DFT results

DD-PBE0 on HSE06 geometries run on baddeleyite-type hafnium dioxide, W_i, charge -3, spin 1/2, about C1 symmetry, nucleus: O with 3 Hf at 2.01 to 2.15 Å, 3.14 Å from the atom with the most spin (remark: this charge is never the stable one) finished: isotropic ¹⁷O hyperfine constant A_iso = -17.8 MHz, anisotropic ¹⁷O hyperfine coupling constant b (A∥ = a + 2b) = -5.33 MHz, ¹⁷O NQCC = 1.28 MHz, net spin within the atom's Voronoi cell = 0.051 electrons
HSE06 run on alpha-quartz silicon(IV) oxide, Ga_Si-H_i pair, charge -1, spin 1/2, about C1 symmetry, nucleus: O with 2 Si at 1.60 Å, 2.89 Å from the atom with the most spin (remark: this charge is never the stable one) finished: isotropic ¹⁷O hyperfine constant A_iso = -76.9 MHz, anisotropic ¹⁷O hyperfine coupling constant b (A∥ = a + 2b) = -7.66 MHz, ¹⁷O NQCC = -5.78 MHz, asymmetry of the EFG tensor = 0.10, net spin within the atom's Voronoi cell = 0.093 electrons, l = 0 projected spin population in the atom's PAW sphere = 0.008 electrons